formula	system	method	remark	result
alpha-quartz SiO₂	Zn_Si center, charge -2, atom: O with 1 Si at 1.56 Å and 1 Zn at 1.92 Å, 1.9 Å from the defect	r2SCAN	-	net Bader charge on O in the ground state -1.52 e; shift in the QTAIM atomic charge of O from its value in the defect-free crystal 0.11 e
hydroxylated monoclinic HfO2(-111), with 2.3 terminal OH and 2.3 bridging OH per nm²	surface O atom (bonded to H and 2 Hf, and to Mo of the adsorbate; donating an H bond to O; 0.5 Å below the adsorbate-free surface's top heavy atom) beside the adsorbed product of the step Mo(CO)6 → Mo(CO)5* + CO, coverage 0.76 per nm²	r2SCAN on r2SCAN+rVV10 geometries	the product may have lower forms	O Bader charge (ground state) -1.38 e; Bader charge on core-ionised O, counting the hole's positive charge -0.86 e
hydroxylated (0001) surface of α-Al₂O₃ with a bridging OH density of 15.3 nm⁻²	surface O atom (bonded to H and 2 Al, and to Zn of the adsorbate; donating 2 H bonds to O; level with the adsorbate-free surface's top heavy atom) beside intact adsorbed ZnEt2, coverage 0.73 × 10¹⁴ cm⁻²	r2SCAN on r2SCAN+rVV10 geometries	-	O Bader charge (ground state) -1.49 e; Bader charge on core-ionised O, counting the hole's positive charge -0.93 e